First-principles data

optB88-vdW//r²SCAN+rVV10 predicts that the reaction [C6H4N3]* + HfCp(NMe2)3 → NMe2* + [C6H4N3]Hf(C5H5)(NMe2)2 (HfCp(NMe2)3 = (cyclopentadienyl)tris(dimethylamido)hafnium) at a full inhibitor layer of benzotriazole (bound by benzotriazole + OH* → C6H4N3* + H2O; 2.1 per nm²) on amorphous SiO2 with 4.1 OH per nm² (1.45 nm² cell) (remark: not checked against measurements; an unconfirmed saddle; one patch of a glass that a learned potential made; the slab has a lower form) has an E$_{TS}$ relative to the separated reactants of -0.18 eV and an activation energy E$_a$ referenced to the adsorbed state of 1.18 eV. HSE06-D3(BJ)//r²SCAN+rVV10 gives the reaction [C4H8O]* + Mo(PhEt)2 → [C4H8O]Mo(PhEt)* + PhEt (Mo(PhEt)2 = bis(ethylbenzene)molybdenum) at a full inhibitor layer of butanal (bound by butanal → C4H8O*; 0.9 per nm²) on a-Si$_3$N$_4$ slab terminated by NH$_2$ (4.3 nm⁻²) and NH (4.3 nm⁻²) (in-plane cell area 1.16 nm²) (remark: not checked against measurements; from a constrained structure, not a true saddle; its edge-sharing tetrahedra may be unusually reactive; one patch of a glass that a learned potential made; the slab has a lower form) an E$_{TS}$ relative to the separated reactants of 1.11 eV. r²SCAN+rVV10 gives the reaction RuCp2 → C10H9Ru* + H* (by C-H scission; RuCp2 = bis(cyclopentadienyl)ruthenium) at a full inhibitor layer of butanal (bound by butanal → C4H7O* + ½ H2; 3.8 per nm²), less one molecule per cell, on bare Ru(0001) (1.57 nm² cell) (remark: not checked against measurements; the inhibitors move aside, over an unknown barrier) an E$_{TS}$ relative to the separated reactants of -0.67 eV, an activation energy E$_a$ referenced to the adsorbed state of 0.22 eV, a change in transition-state energy on inhibition, inhibited minus uninhibited, most favourable site on each surface of 1.41 eV and a reaction energy to the adsorbed products, relative to the separated reactants of -1.56 eV. optB88-vdW//r²SCAN+rVV10 gives the reaction Hf(NEtMe)4 → C12H31HfN4* + H* (by C-H scission; Hf(NEtMe)4 = tetrakis(ethylmethylamido)hafnium) at a full inhibitor layer of bis(dimethylamino)dimethylsilane (bound by SiMe2(NMe2)2 → SiC4H12N* + C2H6N*; 1.3 per nm²), less one molecule per cell, on clean W(110) surface (in-plane cell area 1.48 nm²) (remark: not checked against measurements) an E$_{TS}$ relative to the separated reactants of -1.42 eV, an activation energy E$_a$ referenced to the adsorbed state of 0.43 eV, a change in transition-state energy on inhibition, inhibited minus uninhibited, most favourable site on each surface of 1.30 eV and a reaction energy to the adsorbed products, relative to the separated reactants of -2.42 eV.